First-principles data

a Si vacancy with added H near the interface of SiO2 on Si(001) (model 3) (3.4 Å into the Si from interface 1) was studied in HISS (remark: one site in one model; a nearby site is lower; a lower state of another sort isn't counted; includes a wider rearrangement of the stack; not checked against measurements), where its ΔE_pass (molecular H2 reference, E_F at Si midgap, negative if exothermic) equals -0.63 eV.
Within DFT-HSE06, a Si vacancy with added H near the interface of SiO2 on the polar faces of 4H-SiC (at a depth of 3.2 Å in 4H-SiC, measured from interface 1 between its Si face (0001) and SiO2) (remark: one site in one model; the defect moves or rebonds away from this site; not checked against measurements) is found to have a defect passivation energy (products minus reactants) for a molecular H2 reservoir, with E_F midway between the VBM and CBM of 4H-SiC of -1.36 eV.